Calculated properties

tetragonal Al2AgNaS4 [I-4]
functional: HISS
volume: 21.9 Å³/atom

rhombohedral ZrHf2N2 [R3m]
functional: r2SCAN
resistivity at 300 K: 96.5 μΩ cm